First-principles data

At the r²SCAN+rVV10 level, the Bi-Zn compound Bi2Zn [#139] shows a density of states N(E) averaged over approximately EF ± 0.2 eV of 0.434 states/eV per atom. At the GFN1-xTB (tight binding) level, Ga3PAs2 [#44] shows an average volume per atom of 23.4 Å^3/atom. According to GGA-PBEsol, the calcium aluminum arsenide Ca2Al3As3 [#99] has a calculated bandgap energy of 0.00 eV. According to GGA-PBE, 8H-zinc(II) sulfide (-0.75% uniaxial strain parallel to [0001]) has a strain energy per atom of 0.505 meV atom⁻¹ and a uniaxial stress (+ tensile, − compressive) of -0.862 GPa. At the revPBE level, the lead titanium tin oxide Pb2TiSnO6 [#25] shows an average electron effective mass of 0.58 m_e. According to GGA-PBE, the Y-Al compound Y3Al2 [#136] (+2.4% uniaxial strain parallel to [001]) has an average volume per atom of 26.2 Å^3/atom. At the PET-OMAD-S (machine-learned potential) level, the gallium yttrium nitride GaYN2 [#156] shows an average volume per atom of 14.6 Å^3/atom. According to MACE-MPA-0 (machine-learned potential), vacancy-ordered double perovskite cesium hexaiodostannate(IV) (+1% (110) biaxial strain) (remark: without LO-TO splitting) has a top zone-centre optical mode of 148 1/cm. At the revPBE level, the tantalum niobium telluride TaNbTe8 [#89] shows a formation energy of -0.29 eV/atom. According to revPBE+D3(BJ), Mg3SSe2 [I-4m2] (remark: without LO-TO splitting) has a top zone-centre optical mode of 366 1/cm. At the CHGNet 0.3.0 (machine-learned potential) level, the bismuth yttrium aluminum oxide Bi2YAlO6 [#123] shows an average volume per atom of 13.7 Å^3/atom. At the GGA-PBE level, WSiC2 [#8] shows a density of states N(E) averaged over approximately EF ± 0.4 eV of 0.339 states/eV per atom.